DFT results

An O atom (neighbours Ga at 1.84 Å (which has 4 O), Zn at 1.95 Å (4 O), Zn at 1.97 Å (5 O), Zn at 2.35 Å (5 O)) in amorphous In-Ga-Zn oxide (In:Ga:Zn = 1:3:6) (defect-free, quenched sample 5, 1 eV broadening, energy scale calibrated to ZnO's measured peak) was studied in LAK with a full core hole on r2SCAN geometries (remark: such values missed their lab check; a learned potential made the glass), where its O K-edge onset energy (σ = 0.25 Mb) equals 532.48 eV, its E_centroid (O K-edge XAS, 528–548 eV) equals 538.38 eV, its photon energy of the 1st of 3 absorption maxima at the oxygen K edge equals 534.8 eV, its O K-edge absorption peak energy (2nd of 3 peaks) equals 542.7 eV and its photon energy at the 3rd of 3 O K-edge absorption maxima equals 546.2 eV. An O atom (of a hydroxyl; neighbours Zn at 1.98 Å (which has 4 O), In at 2.10 Å (5 O); H at 0.973 Å; 0.97 Å from the defect) at interstitial H (charge +1; as a hydroxyl; nearest metals Zn at 2.4 Å, In at 2.6 Å, In at 2.7 Å, In at 2.8 Å and In at 3.4 Å) in amorphous 3:1:1 indium-gallium-zinc oxide (1 eV broadening, energy scale calibrated to ZnO's measured peak) was studied in r2SCAN with half a core hole (remark: such values missed their lab check; a learned potential made the glass), where its O K-edge onset energy (σ = 0.25 Mb) equals 533.72 eV, its E_centroid (O K-edge XAS, 528–548 eV) equals 539.99 eV and its E_peak of the O K-edge absorption (single peak) equals 538.0 eV. An O atom (of a hydroxyl; neighbours Ga at 1.84 Å (which has 4 O), Ga at 1.93 Å (5 O); H at 1.008 Å; 1.01 Å from the defect) at interstitial H (charge +1; as a hydroxyl; nearest metals Ga at 2.3 Å, Ga at 2.5 Å, Ga at 2.5 Å, Ga at 2.7 Å and Zn at 2.8 Å) in amorphous Ga-Zn-O with Ga:Zn = 2:1 (1 eV broadening, energy scale calibrated to ZnO's measured peak) was studied in r2SCAN with half a core hole (remark: such values missed their lab check; a learned potential made the glass; includes a lasting rearrangement of the glass), where its O K-edge onset energy (σ = 0.25 Mb) equals 534.24 eV, its E_centroid (O K-edge XAS, 528–548 eV) equals 541.03 eV, its photon energy of the 1st of 2 absorption maxima at the oxygen K edge equals 538.7 eV and its O K-edge absorption peak energy (2nd of 2 peaks) equals 541.4 eV. Within r2SCAN with half a core hole, an O atom (neighbours Ga at 1.87 Å (which has 4 O), Ga at 1.88 Å (4 O), In at 2.21 Å (5 O)) in a-InGaZnO4 (cooling rate 3 K/ps) (defect-free, quenched sample 6, 1 eV broadening, energy scale calibrated to ZnO's measured peak) (remark: such values missed their lab check; a learned potential made the glass) is found to have an O K-edge onset energy (σ = 0.25 Mb) of 532.15 eV, an E_centroid (O K-edge XAS, 528–548 eV) of 538.87 eV, a photon energy of the 1st of 2 absorption maxima at the oxygen K edge of 535.7 eV and an O K-edge absorption peak energy (2nd of 2 peaks) of 539.0 eV. Within r2SCAN with half a core hole, an O atom (neighbours Ga at 1.91 Å (which has 4 O), Ga at 1.92 Å (4 O), Ga at 1.98 Å (4 O); 2.19 Å from the defect) at an O vacancy (charge +2; the missing O was bonded to 3 Ga; nearest metals Ga at 1.8 Å, Ga at 1.8 Å, Ga at 2.3 Å, Zn at 3.3 Å and Zn at 3.4 Å) in amorphous Ga-Zn-O with Ga:Zn = 1:1 (1 eV broadening, energy scale calibrated to ZnO's measured peak) (remark: such values missed their lab check; a learned potential made the glass; includes a lasting rearrangement of the glass) is found to have an O K-edge onset energy (σ = 0.25 Mb) of 532.87 eV, an E_centroid (O K-edge XAS, 528–548 eV) of 538.87 eV, a photon energy of the 1st of 2 absorption maxima at the oxygen K edge of 534.3 eV and an O K-edge absorption peak energy (2nd of 2 peaks) of 536.5 eV. An O atom (neighbours In at 2.12 Å (which has 6 O), In at 2.15 Å (6 O), In at 2.15 Å (6 O), In at 2.49 Å (6 O)) in amorphous In-Ga-Zn oxide (In:Ga:Zn = 10:1:1) (defect-free, quenched sample 6, 1 eV broadening, energy scale calibrated to ZnO's measured peak) was studied in r2SCAN with a full core hole (remark: such values missed their lab check; a learned potential made the glass), where its O K-edge onset energy (σ = 0.25 Mb) equals 531.13 eV, its E_centroid (O K-edge XAS, 528–548 eV) equals 538.15 eV, its photon energy of the 1st of 2 absorption maxima at the oxygen K edge equals 533.2 eV and its O K-edge absorption peak energy (2nd of 2 peaks) equals 537.9 eV. Within LAK with a full core hole on r2SCAN geometries, an O atom (neighbours Ga at 1.78 Å (which has 4 O), Zn at 1.95 Å (5 O), Zn at 1.97 Å (4 O); 3.54 Å from the defect) at an O vacancy (charge 0; the missing O was bonded to 3 Ga and 1 Zn; nearest metals Ga at 1.6 Å, Ga at 1.8 Å, Ga at 2.1 Å, Zn at 2.7 Å and Ga at 3.5 Å) in amorphous Ga-Zn oxide (Ga:Zn = 5:1) (1 eV broadening, energy scale calibrated to ZnO's measured peak) (remark: such values missed their lab check; a learned potential made the glass) is found to have an O K-edge onset energy (σ = 0.25 Mb) of 531.86 eV, an E_centroid (O K-edge XAS, 528–548 eV) of 538.80 eV, a photon energy of the 1st of 3 absorption maxima at the oxygen K edge of 534.7 eV, an O K-edge absorption peak energy (2nd of 3 peaks) of 540.3 eV and a photon energy at the 3rd of 3 O K-edge absorption maxima of 544.0 eV. Within LAK with a full core hole on r2SCAN geometries, an O atom (neighbours Ga at 1.88 Å (which has 4 O), Ga at 2.00 Å (4 O), Zn at 2.12 Å (5 O), In at 2.29 Å (5 O)) in amorphous 1:3:2 indium-gallium-zinc oxide (defect-free, quenched sample 6, 1 eV broadening, energy scale calibrated to ZnO's measured peak) (remark: such values missed their lab check; a learned potential made the glass) is found to have an O K-edge onset energy (σ = 0.25 Mb) of 532.49 eV, an E_centroid (O K-edge XAS, 528–548 eV) of 538.32 eV, a photon energy of the 1st of 3 absorption maxima at the oxygen K edge of 534.1 eV, an O K-edge absorption peak energy (2nd of 3 peaks) of 535.5 eV and a photon energy at the 3rd of 3 O K-edge absorption maxima of 539.0 eV. An O atom (neighbours Ga at 1.87 Å (which has 4 O), Ga at 1.88 Å (4 O), Ga at 1.89 Å (4 O)) in amorphous 3:1:2 indium-gallium-zinc oxide (defect-free, quenched sample 7, 1 eV broadening, energy scale calibrated to ZnO's measured peak) was studied in r2SCAN with a full core hole (remark: such values missed their lab check; a learned potential made the glass), where its O K-edge onset energy (σ = 0.25 Mb) equals 533.05 eV, its E_centroid (O K-edge XAS, 528–548 eV) equals 538.71 eV, its photon energy of the 1st of 4 absorption maxima at the oxygen K edge equals 535.2 eV, its O K-edge absorption peak energy (2nd of 4 peaks) equals 538.2 eV, its photon energy at the 3rd of 4 O K-edge absorption maxima equals 539.7 eV and its photon energy of the 4th of 4 absorption maxima at the oxygen K edge equals 546.7 eV. An O atom (neighbours Zn at 1.94 Å (which has 4 O), In at 2.04 Å (5 O), In at 2.05 Å (5 O); 3.08 Å from the defect) at an O vacancy (charge 0; the missing O was bonded to 2 In and 1 Zn; nearest metals Zn at 1.7 Å, In at 1.9 Å, In at 2.1 Å, In at 3.3 Å and Zn at 3.5 Å) in amorphous 2:1:3 indium-gallium-zinc oxide (1 eV broadening, energy scale calibrated to ZnO's measured peak) was studied in LAK with a full core hole on r2SCAN geometries (remark: such values missed their lab check; a learned potential made the glass; it may ionize in a larger cell), where its O K-edge onset energy (σ = 0.25 Mb) equals 531.22 eV, its E_centroid (O K-edge XAS, 528–548 eV) equals 538.53 eV, its photon energy of the 1st of 2 absorption maxima at the oxygen K edge equals 533.1 eV and its O K-edge absorption peak energy (2nd of 2 peaks) equals 538.9 eV. Within r2SCAN with half a core hole, an O atom (neighbours Ga at 1.86 Å (which has 4 O), In at 2.14 Å (5 O), In at 2.17 Å (5 O); 2.06 Å from the defect) at an O vacancy (charge +2; the missing O was bonded to 3 In; nearest metals In at 2.0 Å, In at 2.3 Å, In at 2.4 Å, Ga at 3.1 Å and Ga at 3.4 Å) in amorphous 3:2:1 indium-gallium-zinc oxide (1 eV broadening, energy scale calibrated to ZnO's measured peak) (remark: such values missed their lab check; a learned potential made the glass) is found to have an O K-edge onset energy (σ = 0.25 Mb) of 531.46 eV, an E_centroid (O K-edge XAS, 528–548 eV) of 538.53 eV, a photon energy of the 1st of 4 absorption maxima at the oxygen K edge of 533.6 eV, an O K-edge absorption peak energy (2nd of 4 peaks) of 535.8 eV, a photon energy at the 3rd of 4 O K-edge absorption maxima of 539.5 eV and a photon energy of the 4th of 4 absorption maxima at the oxygen K edge of 542.1 eV. An O atom (neighbours In at 2.04 Å (which has 4 O), In at 2.14 Å (6 O), In at 2.22 Å (6 O)) in amorphous In-Ga-O with In:Ga = 2:1 (defect-free, quenched sample 6, rearranged to a lower form, 1 eV broadening, energy scale calibrated to ZnO's measured peak) was studied in r2SCAN with half a core hole (remark: such values missed their lab check; a learned potential made the glass), where its O K-edge onset energy (σ = 0.25 Mb) equals 530.83 eV, its E_centroid (O K-edge XAS, 528–548 eV) equals 538.25 eV, its photon energy of the 1st of 3 absorption maxima at the oxygen K edge equals 532.6 eV, its O K-edge absorption peak energy (2nd of 3 peaks) equals 538.8 eV and its photon energy at the 3rd of 3 O K-edge absorption maxima equals 544.2 eV. Within r2SCAN with half a core hole, the mean spectrum of 8 random O atoms in amorphous In-Zn-O with In:Zn = 5:1 (defect-free, quenched sample 5, 1 eV broadening, energy scale calibrated to ZnO's measured peak) (remark: such values missed their lab check; a learned potential made the glass) is found to have an O K-edge onset energy (σ = 0.25 Mb) of 531.23 eV, an E_centroid (O K-edge XAS, 528–548 eV) of 538.42 eV, a photon energy of the 1st of 2 absorption maxima at the oxygen K edge of 533.9 eV and an O K-edge absorption peak energy (2nd of 2 peaks) of 539.3 eV. An O atom (neighbours Ga at 1.83 Å (which has 4 O), Zn at 1.88 Å (4 O), In at 2.15 Å (6 O)) in amorphous In-Ga-Zn oxide (In:Ga:Zn = 1:4:1) (defect-free, quenched sample 8, 1 eV broadening, energy scale calibrated to ZnO's measured peak) was studied in r2SCAN with half a core hole (remark: such values missed their lab check; a learned potential made the glass), where its O K-edge onset energy (σ = 0.25 Mb) equals 532.49 eV, its E_centroid (O K-edge XAS, 528–548 eV) equals 538.93 eV, its photon energy of the 1st of 3 absorption maxima at the oxygen K edge equals 534.3 eV, its O K-edge absorption peak energy (2nd of 3 peaks) equals 537.9 eV and its photon energy at the 3rd of 3 O K-edge absorption maxima equals 545.9 eV. An O atom (neighbours Zn at 1.92 Å (which has 4 O), In at 2.08 Å (5 O), In at 2.10 Å (6 O), Zn at 2.41 Å (5 O)) in amorphous In-Zn-O with In:Zn = 1:1 (defect-free, quenched sample 6, rearranged to a lower form, 1 eV broadening, energy scale calibrated to ZnO's measured peak) was studied in r2SCAN with a full core hole (remark: such values missed their lab check; a learned potential made the glass), where its O K-edge onset energy (σ = 0.25 Mb) equals 531.62 eV, its E_centroid (O K-edge XAS, 528–548 eV) equals 538.48 eV, its photon energy of the 1st of 3 absorption maxima at the oxygen K edge equals 534.5 eV, its O K-edge absorption peak energy (2nd of 3 peaks) equals 540.6 eV and its photon energy at the 3rd of 3 O K-edge absorption maxima equals 546.6 eV. Within LAK with a full core hole on r2SCAN geometries, an O atom (neighbours Ga at 1.82 Å (which has 4 O), Ga at 1.84 Å (4 O), In at 2.52 Å (6 O)) in amorphous In-Ga-O with In:Ga = 1:2 (defect-free, quenched sample 7, 1 eV broadening, energy scale calibrated to ZnO's measured peak) (remark: such values missed their lab check; a learned potential made the glass) is found to have an O K-edge onset energy (σ = 0.25 Mb) of 532.11 eV, an E_centroid (O K-edge XAS, 528–548 eV) of 538.11 eV, a photon energy of the 1st of 2 absorption maxima at the oxygen K edge of 533.8 eV and an O K-edge absorption peak energy (2nd of 2 peaks) of 536.6 eV.